Computed values

Compound, Space group, System, Functional, Lattice constant a [Å], Lattice constant c [Å], Change in volume per atom [%]
Ag1 Co3, "P-6m2, no. 187", "gold incorporated on the silver sublattice (AuAg), substituted fraction x = 1/9", DFT (r2SCAN), 2.625, 8.452, 0.577